{"compound": "O vacancy with added NH near the interface of nitrided SiO2 on the polar faces of 4H-SiC", "system": "0.9 Å into the amorphous SiO2 from interface 1, the Si face, (0001), of 4H-SiC against nitrided SiO2", "method": "HSE06 hybrid DFT", "remark": "one site in one model; the passivant doesn't stay bonded at the defect; includes a wider rearrangement of the stack; its rebonding leaves an atom further out short of a bond; not checked against measurements", "binding energy (positive if bound) relative to a free NH radical (charge +2 before and after) [eV]": 7.75, "binding energy (positive if bound) relative to a free NH radical (charge +1 before and after) [eV]": 7.19, "binding energy (positive if bound) relative to a free NH radical (Fermi level at the VBM of 4H-SiC) [eV]": 7.75}
{"compound": "V_O–NH complex near the a-Al2O3/monolayer MoS2 interface", "system": "1.5 Å into the amorphous Al2O3 from interface 1", "method": "r2SCAN+rVV10", "remark": "one site in one model; includes a wider rearrangement of the stack; a lower structure may be missing; not checked against measurements", "binding energy (positive if bound) relative to a free NH radical (Fermi level at the VBM of monolayer MoS2) [eV]": 2.10, "binding energy (positive if bound) relative to a free NH radical (Fermi level at mid-gap of monolayer MoS2) [eV]": 3.83, "binding energy (positive if bound) relative to a free NH radical (Fermi level at the CBM of monolayer MoS2) [eV]": 5.56}